First-principles data

HSE06 gives bismuth replacing magnesium (BiMg) in rock-salt magnesium monoxide (chemical potentials referenced to the elemental phases) (remark: not checked against measurements) a defect formation energy ΔH_D,q (q = -1, E_F = E_V) of 16.15 eV.